Compound & Space group & System & Theory & Remark & Surface energy γ [J m-2] \\
\hline
cubic AgAuMg$_2$ & Fm$\bar{3}$m & (110)-oriented surface, film thickness 6.9 Å & DFT (r2SCAN) & - & 0.92 \\
orthorhombic HfSr$_2$Te$_4$ & Pbam & (010)-oriented surface, film thickness 13.1 Å & DFT (r2SCAN) & - & 0.50 \\
trigonal Mg$_2$SeTe & P3m1 & (11$\bar{2}$0)-oriented surface, film thickness 6.6 Å & SevenNet-0 (machine-learned potential) & - & 0.34 \\
BaAgAsTe₃(110) slab & P2₁/m & 7.8 Å thick & hybrid DFT (HSE06) & - & 0.21 \\
Ca2SiO4 & C2/c & (010) surface, 11.0 Å film & hybrid DFT (HSE06) & - & 0.64 \\
tetragonal AgBaCuSb$_2$ & P4/nmm & (100)-oriented surface, film thickness 4.7 Å & DFT (r2SCAN) & - & 0.60 \\
rhombohedral CoCuS$_2$ & R$\bar{3}$m & (11$\bar{2}$0)-oriented surface, film thickness 14.9 Å & DFT-PBEsol & - & 0.79 \\
rhombohedral CeN$_2$Sr & R$\bar{3}$m & (11$\bar{2}$0)-oriented surface, film thickness 10.8 Å & DFT (r2SCAN) & - & 1.29 \\
Pd5Zn2Si & Pbam & (100) surface, 8.1 Å film & hybrid DFT (HSE06) & doubtful: it includes the strain energy of another functional's geometry & 1.37 \\
tetragonal KNa$_2$Se$_4$V & I$\bar{4}$2m & (100)-oriented surface, film thickness 11.2 Å & PET-OMAD-S (machine-learned potential) & - & 0.20 \\
B11 TiAg & P4/nmm & (101) surface, 8.1 Å film & DFT (LDA) & - & 2.21 \\
orthorhombic AIS (AgInS$_2$) & Pmn2$_1$ & (100)-oriented surface, film thickness 10.3 Å & BEEF-vdW & doubtful: it includes the strain energy of another functional's geometry & 0.29 \\
tetragonal Co$_5$IrNi & I4mm & (100)-oriented surface, film thickness 3.8 Å & DFT (r2SCAN) & - & 2.54 \\
rhombohedral N$_2$ScZr & R$\bar{3}$m & (11$\bar{2}$0)-oriented surface, film thickness 11.2 Å & PET-OMAD-S (machine-learned potential) & - & 2.97 \\
trigonal Mg$_2$Pd$_3$Sb & P$\bar{3}$m1 & (11$\bar{2}$0)-oriented surface, film thickness 6.8 Å & hybrid DFT (HSE06) & doubtful: it includes the strain energy of another functional's geometry & 0.93 \\
tetragonal CaLa$_4$Te$_5$ & I4/mmm & (001)-oriented surface, film thickness 16.0 Å & PET-MAD-S 1.6 (machine-learned potential) & - & 0.42 \\
tetragonal GaMnSi & I4/mmm & (110)-oriented surface, film thickness 8.3 Å & DFT (r2SCAN) & doubtful & 1.38 \\
NbV2C2 & R-3m & (11-20) surface, 10.5 Å film & SevenNet-0 (machine-learned potential) & - & 2.81 \\
K2Pb2AsSb & P3m1 & (11-20) surface, 6.6 Å film & HISS & doubtful: it includes the strain energy of another functional's geometry & 0.35 \\
Y6BiSe5 & C2/m & (010) surface, 18.4 Å film & hybrid DFT (HSE06) & doubtful: it includes the strain energy of another functional's geometry & 0.86 \\
monoclinic Co$_2$Ir & C2/m & (001)-oriented surface, film thickness 17.5 Å & DFT (r2SCAN) & doubtful: it includes the strain energy of another functional's geometry & 2.33 \\
hexagonal CoFe$_5$Mn$_2$ & P$\bar{6}$m2 & (11$\bar{2}$0)-oriented surface, film thickness 4.9 Å & DFT-PBEsol & doubtful: the cells may differ in a second way, such as a distortion that only some of them made, so their differences needn't come from the stated change & 3.42 \\
Ba6Mg2In & Fmmm & (100) surface, 12.1 Å film & PET-MAD-S 1.6 (machine-learned potential) & - & 0.35 \\
rhombohedral Cl$_6$NbRb & R$\bar{3}$ & (11$\bar{2}$0)-oriented surface, film thickness 9.4 Å & DFT (r2SCAN) & - & 0.05 \\
Ti3Ge & Cmcm & (001) surface, 9.1 Å film & r2SCAN+SOC & doubtful: it includes the strain energy of another functional's geometry & 2.02 \\
orthorhombic Mn$_2$Pt$_5$Zn & Pbam & (100)-oriented surface, film thickness 13.6 Å & SOGGA & doubtful: it includes the strain energy of another functional's geometry & 2.52 \\
tetragonal P$_3$Y$_2$Zr & I4/mmm & (100)-oriented surface, film thickness 3.9 Å & hybrid DFT (HSE06) & doubtful: it includes the strain energy of another functional's geometry & 1.36 \\
orthorhombic Pt$_2$Ta & Pnma & (001)-oriented surface, film thickness 12.8 Å & mBEEF & doubtful: it includes the strain energy of another functional's geometry & 2.08 \\
Ta4W4Mo3 & C2/m & (110) surface, 8.9 Å film & HISS & doubtful: it includes the strain energy of another functional's geometry & 3.70 \\
tetragonal sodium tetraiodoaluminate (NaAlI$_4$) & I$\bar{4}$ & (100)-oriented surface, film thickness 17.8 Å & PET-OMAD-S (machine-learned potential) & - & 0.01 \\
SrHN & Cmcm & (100) surface, 12.9 Å film & TM & - & 0.52 \\
orthorhombic Cd$_2$SSe & Pmmn & (100)-oriented surface, film thickness 9.7 Å & DFT-PBEsol & - & 0.67 \\